Computed values

TaW4Ru4 (I4/mmm); DFT (r2SCAN); density of states N(E) averaged over approximately E_F ± 0.2 eV: 0.884 states/eV per atom; Hill shear modulus: 109.1 GPa; Hill-averaged Young's modulus: 290.7 GPa; elastic stiffness constant C11: 409.5 GPa; elastic stiffness constant C12: 223.3 GPa; elastic stiffness constant C13: 222.2 GPa
YRu₃AlP (yttrium ruthenium aluminum phosphide) (P6̄m2); MGGAC (remark: doubtful); density of states N(E) averaged over approximately E_F ± 0.2 eV: 0.857 states/eV per atom